Within ωB97M-V/SMD//B3LYP-D4, the aqueous cleavage of the Si-O bond of Si(OH)2-O in the ring Si(OH)2O(Si(OH)2O) (a cluster model of strained SiO2) by acid hydrolysis with H3O⁺ (3 further explicit waters, etchant at 1 mol/L, associative path) (remark: this method missed its lab check; probably too high, as the hydronium must stay beside the bond) is found to have a relative Gibbs energy of the pre-reactive complex (25 °C, separated reactants as zero) of 33.6 kJ/mol, a Gibbs free energy of the first transition state (Si-O bond formation) relative to the separated reactants at 25 °C of 39.0 kJ/mol, a free energy ΔG of the reaction intermediate referenced to infinitely separated reactants (adduct, 25 °C) of 37.1 kJ/mol and a free energy of the product complex with respect to the isolated reactants at 25 °C of -53.8 kJ/mol. the wet-etch reaction in which HF in water breaks the Si-Si bond of silicon modeled as a SiH2(OH)-Si(SiH3)3 cluster (3 further explicit waters, etchant at 1 mol/L, associative path) was studied in LC-ωPBE-D3(BJ)/SMD//B3LYP-D4 (remark: this method missed its lab check), where its relative Gibbs energy of the pre-reactive complex (25 °C, separated reactants as zero) equals 17.0 kJ/mol, its ΔG(separated reactants → TS1) for Si-F formation with 2 H transfers at 25 °C equals 52.4 kJ/mol, its relative free energy ΔG of the adduct IM1 at 25 °C (separated reactants taken as zero) equals 51.3 kJ/mol, its relative free energy of the bond-cleaved second intermediate bearing a new group on its center (25 °C, sum of isolated reactants set to zero) equals 60.6 kJ/mol and its free energy of the product complex with respect to the isolated reactants at 25 °C equals -71.1 kJ/mol.